Calculations on β-TiCu₄ with r²SCAN yield a second-order elastic constant C44 of 36.3 GPa, a second-order elastic constant C55 of 52.1 GPa and a second-order elastic constant C66 of 44.7 GPa.
With r²SCAN, we obtain for tetragonal NiIrSb (nickel iridium antimonide) (space group No. 129) a shortest Ni–Sb bond length of 2.52 angstrom and a shortest Ir–Sb bond length of 2.55 angstrom.
Calculations on tetragonal Y₂Co₃IrP₄ (yttrium cobalt iridium phosphide) (space group No. 115) with r²SCAN yield a density of states at the Fermi level of 0.29 per eV per atom.
With r2SCAN+rVV10, we obtain for monoclinic Ti(NO₃)₄ (space group No. 14) an E above hull of 0.0 meV/atom, a cohesion energy of 4.24 eV atom⁻¹ and a calculated density of 2.37 g cm⁻³. Measurements on Ti(NO3)4 (P21/c) find a density of 2.16 g/cm³.
Calculations on orthorhombic PaBr₂Cl (space group No. 44) with HSE yield a calculated electronic band gap of 1.23 eV.
Calculations on orthorhombic Ba-Mg-Pd compound BaMg₃Pd₂ (space group No. 63) with r²SCAN yield a V_zz at the Ba nucleus of -8.61 ×10²¹ V/m², a η of the EFG at Ba of 0.35, an unsigned quadrupole coupling constant (QCC) of Ba of 49.2 MHz, a position of the highest-frequency peak in the barium NQR spectrum of 25.1 MHz, a V_zz at the Pd nucleus of -9.00 ×10²¹ V/m² and a η of the EFG at Pd of 0.03.
With r2SCAN+rVV10, we obtain for tetragonal LaSbSe (space group No. 129) an unsigned quadrupole coupling constant (QCC) of Sb of 578 MHz, a position of the highest-frequency peak in the antimony NQR spectrum of 173 MHz, a V_zz at the Se nucleus of -4.77 ×10²¹ V/m² and a η of the EFG at Se of 0.00.
With r2SCAN+rVV10, we obtain for rhombohedral Ti-Pt-Bi compound TiPtBi (space group No. 166) a cell volume per atom of 23.2 Å³/atom.
Calculations on tetragonal Mg-Rh-Al compound MgRhAl₅ (space group No. 123) with r²SCAN yield a mean Mg Bader volume of 5.7 Å³, a mean Rh Bader volume of 36.5 Å³ and a mean Al Bader volume of 15.1 Å³.
With r²SCAN, we obtain for tetragonal MgZr₂TiC (magnesium zirconium titanium carbide) (space group No. 123) a ΔE_f of -0.39 eV atom⁻¹.
Calculations on KCdSb (space group P4/nmm) with HSE yield a calculated lowest direct bandgap of 0.37 eV, a bandgap calculated with spin–orbit coupling (SOC) of 0.15 eV and a calculated SOC-corrected minimum direct gap of 0.15 eV.
With r2SCAN+U, we obtain for monoclinic Sr₂CrO₄ (strontium chromium oxide) (space group No. 14) a V_zz at the Cr nucleus of 1.54 ×10²¹ V/m², a η of the EFG at Cr of 0.55, an unsigned quadrupole coupling constant (QCC) of Cr of 5.60 MHz and a position of the highest-frequency peak in the chromium NQR spectrum of 2.94 MHz.